Computed values

HfO2 [Pa-3]; evGW@r2SCAN; calculated band-gap energy: 6.06 eV [expt.: HfO2 (phase not stated): band gap 5.68 eV]
Sc<sub>3</sub>PtAu<sub>2</sub> [No. 123]; r2SCAN+SOC; DOS within ~0.2 eV of E<sub>F</sub>: 0.579 states/eV per atom
HfTi<sub>3</sub>Ge<sub>2</sub> [No. 164]; SevenNet-l3i5 (machine-learned potential) (remark: without LO-TO splitting); top zone-centre optical mode: 283 cm⁻¹
antimony(III) telluride [No. 167], +2% uniaxial strain along [1-100]; r2SCANh; strain energy: -5.566 meV/atom; stress along the uniaxial loading direction (positive for tension): -0.165 GPa